Calculated properties

Al/Ir-terminated (110) face of IrAl with one tantalum atom substituted at a top-layer aluminum site | r2SCAN+rVV10 on rescaled rev-vdW-DF2 geometries (remark: the same calculation in rev-vdW-DF2 missed its lab check on pure metals) | substitutional energy of Ta at the Al site (μ_Ta and μ_Al from the pure solids) 0.77 eV | E_seg (vs. equivalent site 4.4 Å deep, negative when this site is preferred) -0.71 eV
one nickel atom incorporated on the platinum sublattice of PtSi at 1.0 Å below the silicon-terminated (011) face, b < a < c setting | RPBE on rescaled rev-vdW-DF2 geometries (remark: the same calculation in rev-vdW-DF2 missed its lab check on pure metals) | substitution energy relative to bulk Pt and ferromagnetic bulk Ni 0.59 eV | E_seg (vs. equivalent site 4.0 Å deep, negative when this site is preferred) 0.24 eV
Hf in place of one Si atom 4.5 Å below the Si-terminated IrSi(011) surface, axes b < a < c | BEEF-vdW on rescaled rev-vdW-DF2 geometries (remark: the same calculation in rev-vdW-DF2 missed its lab check on pure metals; a whole plane shifted sideways, so it may depend on the slab's size) | substitutional energy of Hf at the Si site (μ_Hf and μ_Si from the pure solids) 0.47 eV
single W_Ru defect on a site 2.3 Å under the stepped (10-15) surface of Ru | r2SCAN+rVV10 on rescaled rev-vdW-DF2 geometries (remark: the same calculation in rev-vdW-DF2 missed its lab check on pure metals) | substitutional energy of W at the Ru site (μ_W and μ_Ru from the pure solids) -0.59 eV | E_seg (vs. equivalent site 3.9 Å deep, negative when this site is preferred) -0.28 eV
single F-for-Si substitution 3.1 Å beneath the terminating Ni layer of δ-Ni2Si(100), b < a < c setting | BEEF-vdW on rescaled rev-vdW-DF2 geometries (remark: the same calculation in rev-vdW-DF2 missed its lab check on pure metals; the clean slab may be magnetic) | F-for-Si substitutional energy with μ(F) = E(HF, gas) − ½E(H2, gas) and μ(Si) = E(solid Si) per atom 3.93 eV
Ir in place of one Al atom in the top plane of the Al/Ni-terminated NiAl(110) surface | RPBE on rescaled rev-vdW-DF2 geometries (remark: the same calculation in rev-vdW-DF2 missed its lab check on pure metals) | substitutional energy of Ir at the Al site (μ_Ir and μ_Al from the pure solids) 1.49 eV | E_seg (vs. equivalent site 4.2 Å deep, negative when this site is preferred) 0.19 eV
Ag in place of one Si atom 1.5 Å below the Si-terminated CoSi2(111) surface, Ag relaxes off the site | BEEF-vdW on rescaled rev-vdW-DF2 geometries (remark: the same calculation in rev-vdW-DF2 missed its lab check on pure metals; the thin clean slab is slightly more stable with its upper planes slid) | substitutional energy of Ag at the Si site (μ_Ag and μ_Si from the pure solids) 1.45 eV | E_seg (vs. equivalent site 6.1 Å deep, negative when this site is preferred) -0.87 eV
single tin atom substituted into the iridium lattice 1.8 Å beneath the (100) face | RPBE on rescaled rev-vdW-DF2 geometries (remark: the same calculation in rev-vdW-DF2 missed its lab check on pure metals; the real surface reconstructs, unlike this one) | substitutional defect formation energy with chemical potentials from solid α-Sn and solid Ir 0.77 eV | E_seg (vs. equivalent site 3.8 Å deep, negative when this site is preferred) 0.03 eV
single tantalum atom substituted into the copper lattice 5.4 Å beneath the (100) face | RPBE on rescaled rev-vdW-DF2 geometries (remark: the same calculation in rev-vdW-DF2 missed its lab check on pure metals) | substitutional energy of Ta at the Cu site (μ_Ta and μ_Cu from the pure solids) 1.07 eV
single Mg_Al defect 5.3 Å beneath the Al-terminated Al3Ta(110) surface | RPBE on rescaled rev-vdW-DF2 geometries (remark: the same calculation in rev-vdW-DF2 missed its lab check on pure metals) | substitutional energy of Mg at the Al site (μ_Mg and μ_Al from the pure solids) 0.97 eV
Ta in place of one Rh atom 1.8 Å below the Rh(100) surface | rev-vdW-DF2 (remark: this method missed its lab check on pure metals) | substitutional energy of Ta at the Rh site (μ_Ta and μ_Rh from the pure solids) -2.39 eV | E_seg (vs. equivalent site 3.7 Å deep, negative when this site is preferred) -0.51 eV
C in place of one Al atom in the top plane of the Al/Rh-terminated RhAl(110) surface, C relaxes off the site | rev-vdW-DF2 (remark: this method missed its lab check on pure metals) | energy cost of replacing one aluminum atom by carbon, relative to gaseous CH4 less 2 H2 and to solid aluminum 5.33 eV | E_seg (vs. equivalent site 4.3 Å deep, negative when this site is preferred) -0.95 eV
Br in place of one Si atom 4.4 Å below the Si-terminated tetragonal WSi2(112) surface | RPBE on rescaled rev-vdW-DF2 geometries (remark: the same calculation in rev-vdW-DF2 missed its lab check on pure metals) | Br-for-Si substitutional energy with μ(Br) = E(HBr, gas) − ½E(H2, gas) and μ(Si) = E(solid Si) per atom 4.68 eV
Ti in place of one Si atom in the top plane of the Co/Si-terminated CoSi(100) surface | BEEF-vdW on rescaled rev-vdW-DF2 geometries (remark: the same calculation in rev-vdW-DF2 missed its lab check on pure metals; the clean slab may be magnetic) | substitutional energy of Ti at the Si site (μ_Ti and μ_Si from the pure solids) 0.18 eV
Al/Co-terminated (110) face of CoAl with one titanium atom substituted at a top-layer aluminum site | RPBE on rescaled rev-vdW-DF2 geometries (remark: the same calculation in rev-vdW-DF2 missed its lab check on pure metals) | substitutional energy of Ti at the Al site (μ_Ti and μ_Al from the pure solids) 0.07 eV | E_seg (vs. equivalent site 4.1 Å deep, negative when this site is preferred) 0.08 eV
F in place of one Ni atom 5.0 Å below the Ni/Si-terminated NiSi(010) surface, axes b < a < c, F relaxes off the site | BEEF-vdW on rescaled rev-vdW-DF2 geometries (remark: the same calculation in rev-vdW-DF2 missed its lab check on pure metals) | substitution energy with F referenced to HF(g) − ½ H2(g) and Ni to ferromagnetic bulk Ni 3.42 eV
amorphous TiB2 with one Ti atom replaced by Ir, mean value over the sites sampled | RPBE on r2SCAN geometries (remark: not checked against measurements; a learned potential made the glass) | substitution energy relative to bulk Ir and bulk Ti 1.25 eV
single sulfur atom substituted into the palladium lattice 3.9 Å beneath the (100) face | r2SCAN+rVV10 on rescaled rev-vdW-DF2 geometries (remark: the same calculation in rev-vdW-DF2 missed its lab check on pure metals) | substitutional formation energy E_f (μ_S from gaseous H2S minus H2, μ_Pd from bulk solid Pd) -0.03 eV
single fluorine atom substituted into the tungsten lattice 2.2 Å beneath the (110) face | RPBE on rescaled rev-vdW-DF2 geometries (remark: the same calculation in rev-vdW-DF2 missed its lab check on pure metals) | F-for-W substitutional energy with μ(F) = E(HF, gas) − ½E(H2, gas) and μ(W) = E(solid W) per atom 4.52 eV | E_seg (vs. equivalent site 4.4 Å deep, negative when this site is preferred) -0.52 eV
single ruthenium atom substituted into the tantalum lattice 2.2 Å beneath the (110) face | rev-vdW-DF2 (remark: this method missed its lab check on pure metals) | substitutional energy of Ru at the Ta site (μ_Ru and μ_Ta from the pure solids) -0.82 eV | E_seg (vs. equivalent site 4.6 Å deep, negative when this site is preferred) 0.35 eV
single indium atom substituted into the molybdenum lattice 4.6 Å beneath the (100) face | BEEF-vdW on rescaled rev-vdW-DF2 geometries (remark: the same calculation in rev-vdW-DF2 missed its lab check on pure metals) | ΔE for host + InH3(g) → host with In in place of one Mo + 3/2 H2(g) + Mo(s) -0.57 eV
one antimony atom incorporated on the silicon sublattice in the outermost plane of the silicon-terminated (021) face of ZrSi2, axes c < a < b | RPBE on rescaled rev-vdW-DF2 geometries (remark: the same calculation in rev-vdW-DF2 missed its lab check on pure metals) | ΔE for host + SbH3(g) → host with Sb in place of one Si + 3/2 H2(g) + Si(s) -1.77 eV | E_seg (vs. equivalent site 5.6 Å deep, negative when this site is preferred) -2.09 eV
Ag in place of one Pt atom 2.3 Å below the Pt(111) surface | rev-vdW-DF2 (remark: this method missed its lab check on pure metals) | substitutional energy of Ag at the Pt site (μ_Ag and μ_Pt from the pure solids) -0.03 eV | E_seg (vs. equivalent site 4.6 Å deep, negative when this site is preferred) -0.15 eV
one oxygen atom incorporated on the silicon sublattice of Ti5Si3 at 5.1 Å below the Si/Ti-terminated (0001) face, relaxed O position: off-site | r2SCAN+rVV10 on rescaled rev-vdW-DF2 geometries (remark: the same calculation in rev-vdW-DF2 missed its lab check on pure metals; the slab may have a lower magnetic state) | substitutional formation energy E_f (μ_O from gaseous H2O minus H2, μ_Si from bulk solid Si) 1.41 eV